Simulation summary

Task: estimate the r2SCAN result for a Vac(Hg)^{0} center (site 2 of 3) in BeHg3S4 (No. 8) (calculated in a cell of 32 atoms).
Answer: mean radial displacement of the defect's first coordination shell (positive outward) -0.229 angstrom and maximum host-atom displacement 0.345 angstrom

Q: What does r2SCAN give for a neutral Ge-on-Sn antisite in SnSi5C4Ge2 (Pmm2) (48-atom cell)?
A: The mean radial displacement of the defect's first coordination shell (positive outward) is -0.145 angstrom and the maximum host-atom displacement is 0.154 angstrom.

Q: What does r2SCAN give for a Vac(Ba)^{0} center in BaMgCuAs2 (No. 119) (calculated in a cell of 25 atoms)?
A: The mean radial displacement of the defect's first coordination shell (positive outward) is 0.000 angstrom and the maximum host-atom displacement is 0.147 angstrom.

Task: estimate the r2SCAN result for a neutral Co vacancy (site 3 of 3) in Y2FeCo3Si4 (P-4m2) (40-atom cell).
Answer: mean radial displacement of the defect's first coordination shell (positive outward) -0.161 angstrom and maximum host-atom displacement 0.179 angstrom

Task: estimate the r2SCAN result for a neutral Br vacancy (site 2 of 2) in K4HClBr2 (P2/m) (32-atom cell).
Answer: mean radial displacement of the defect's first coordination shell (positive outward) -0.006 angstrom and maximum host-atom displacement 0.010 angstrom

Q: What does r2SCAN give for a Vac(As)^{0} center (site 2 of 4) in HfZr2Pd4As4 (No. 1) (calculated in a cell of 33 atoms)?
A: The mean radial displacement of the defect's first coordination shell (positive outward) is -0.156 angstrom and the maximum host-atom displacement is 0.557 angstrom.

Q: What does r2SCAN give for an Ir(In)^{0} center in IrInO4 (No. 109) (calculated in a cell of 24 atoms)?
A: The mean radial displacement of the defect's first coordination shell (positive outward) is -0.124 angstrom and the maximum host-atom displacement is 0.153 angstrom.

Task: estimate the r2SCAN result for a neutral Sc-on-Zn antisite (next to 8 Sc, 3 Si and 3 Zn) in Sc4Zn3Si (R-3m) (32-atom cell).
Answer: mean radial displacement of the defect's first coordination shell (positive outward) -0.004 angstrom and maximum host-atom displacement 0.197 angstrom

Task: estimate the r2SCAN result for a neutral Sn vacancy (site 1 of 2) in ScPd12Sn3 (P4/mmm) (32-atom cell).
Answer: mean radial displacement of the defect's first coordination shell (positive outward) -0.021 angstrom and maximum host-atom displacement 0.083 angstrom

Task: estimate the r2SCAN result for a Vac(In)^{0} center (site 5 of 5) in In5P2As3 (No. 8) (calculated in a cell of 30 atoms).
Answer: mean radial displacement of the defect's first coordination shell (positive outward) -0.209 angstrom and maximum host-atom displacement 0.303 angstrom

Task: estimate the r2SCAN result for a neutral In vacancy in In2SbBi (I-42d) (32-atom cell).
Answer: mean radial displacement of the defect's first coordination shell (positive outward) -0.375 angstrom and maximum host-atom displacement 0.469 angstrom

Task: estimate the r2SCAN result for a Vac(Al)^{0} center (site 1 of 5) in Al5P4As (No. 8) (calculated in a cell of 50 atoms) (remark: doubtful: the run may have ended in a false, metastable or unconverged electronic or spin state).
Answer: mean radial displacement of the defect's first coordination shell (positive outward) -0.164 angstrom and maximum host-atom displacement 0.411 angstrom

Task: estimate the r2SCAN result for a Sn(C)^{0} center in Ti3SnC (No. 63) (calculated in a cell of 30 atoms).
Answer: mean radial displacement of the defect's first coordination shell (positive outward) 0.344 angstrom and maximum host-atom displacement 0.381 angstrom

Task: estimate the r2SCAN result for a Vac(Zn)^{0} center (site 3 of 3) in Hf4NbZn5 (No. 123) (calculated in a cell of 40 atoms).
Answer: mean radial displacement of the defect's first coordination shell (positive outward) -0.048 angstrom and maximum host-atom displacement 0.098 angstrom

Task: estimate the r2SCAN result for a neutral Zr-on-Al antisite in Zr6Al2P (P31m) (54-atom cell).
Answer: mean radial displacement of the defect's first coordination shell (positive outward) 0.065 angstrom and maximum host-atom displacement 0.072 angstrom

Task: estimate the PBEsol result for a neutral P-on-Al antisite (site 1 of 4) in Al7PSb6 (I-4m2) (28-atom cell).
Answer: mean radial displacement of the defect's first coordination shell (positive outward) 0.036 angstrom and maximum host-atom displacement 0.037 angstrom

Task: estimate the PBEsol result for a Vac(Au)^{0} center (10-fold site) in Mn2Au3 (No. 69) (calculated in a cell of 30 atoms).
Answer: mean radial displacement of the defect's first coordination shell (positive outward) -0.076 angstrom and maximum host-atom displacement 0.106 angstrom

Task: estimate the r2SCAN result for a Vac(Zr)^{0} center in ZrCo5 (No. 216) (calculated in a cell of 24 atoms).
Answer: mean radial displacement of the defect's first coordination shell (positive outward) -0.092 angstrom and maximum host-atom displacement 0.226 angstrom

Q: What does r2SCAN give for a Vac(Pd)^{0} center in Pd2Ag5 (No. 12) (calculated in a cell of 28 atoms)?
A: The mean radial displacement of the defect's first coordination shell (positive outward) is -0.018 angstrom and the maximum host-atom displacement is 0.030 angstrom.

Task: estimate the r2SCAN result for a Vac(Se)^{0} center (site 1 of 3) in Sc6PtSe5 (No. 12) (calculated in a cell of 36 atoms).
Answer: mean radial displacement of the defect's first coordination shell (positive outward) -0.005 angstrom and maximum host-atom displacement 0.044 angstrom

Task: estimate the r²SCAN+D3(BJ) result for a Vac(Bi)^{0} center (next to 6 Te) in Bi2Sb4S2Te7 (No. 156) (calculated in a cell of 45 atoms).
Answer: mean radial displacement of the defect's first coordination shell (positive outward) -0.096 angstrom and maximum host-atom displacement 0.356 angstrom

Task: estimate the r2SCAN result for a Vac(N)^{0} center (6-fold site) in Zr4N5 (No. 12) (calculated in a cell of 27 atoms).
Answer: mean radial displacement of the defect's first coordination shell (positive outward) 0.106 angstrom and maximum host-atom displacement 0.117 angstrom

Q: What does r2SCAN give for a Vac(Al)^{0} center (next to 3 Al, 12 Co and 1 Nb) in TaNbCo8Al2 (No. 156) (calculated in a cell of 36 atoms)?
A: The mean radial displacement of the defect's first coordination shell (positive outward) is -0.026 angstrom and the maximum host-atom displacement is 0.221 angstrom.

Task: estimate the r2SCAN result for a Vac(La)^{0} center (13-fold site) in La3ZnO (No. 74) (calculated in a cell of 30 atoms) (remark: doubtful: a label or description may not fit the structure that was computed).
Answer: mean radial displacement of the defect's first coordination shell (positive outward) 0.158 angstrom and maximum host-atom displacement 0.596 angstrom